Simulation summary

K2BaInAs2 (Pmc21) / r2SCAN+rVV10 / Bader volume averaged over K sites 23.8 Å^3 / Bader volume averaged over Ba sites 29.0 Å^3 / Bader volume averaged over In sites 29.9 Å^3 / Bader volume averaged over As sites 42.8 Å^3
CrCuBaTe₃ (P2₁/m) / r2SCAN+rVV10 / VB1–VB2 splitting in the spin channel of the VBM 0.03 eV
NiY₄SeS₂ (P2/m) / r2SCAN / imaginary part of the interband dielectric function at 0.5 eV 48 / imaginary part of the interband dielectric function at 0.75 eV 28 / imaginary part of the interband dielectric function at 1 eV 17 / imaginary part of the interband dielectric function at 1.25 eV 10 / imaginary part of the interband dielectric function at 1.5 eV 6.8 / imaginary part of the interband dielectric function at 2 eV 7.8
AgCmTe₂ (P-42₁m) / r2SCAN+rVV10 shifted to the HSE06 gap / theoretical energy difference ΔE (absorption onset minus band gap) 0.38 eV / energy at which direct absorption first reaches 10 per micrometre 2.26 eV / direct optical absorption coefficient α at λ = 589 nm 3.8 per μm / theoretical maximum power conversion efficiency of a 0.5 μm thick solar cell from direct absorption 20.6 %